DFT results

HSE06@PBE gives KCNSe (space group Pbcm) a theoretical E_g (direct) of 4.713 eV.
HSE06@PBE predicts that GeSi4C5 (space group Cm) (+1.5% uniaxial strain along [010]) has a theoretical E_g (direct) of 3.001 eV.
HSE06@PBE predicts that tetragonal ZrHfO4 (space group P-4m2) has a theoretical E_g (direct) of 6.405 eV.
HSE06@PBE predicts that Cd2SiO4 (space group I-42d) (on the lattice of Zn2SiO4) has a theoretical E_g (direct) of 3.342 eV.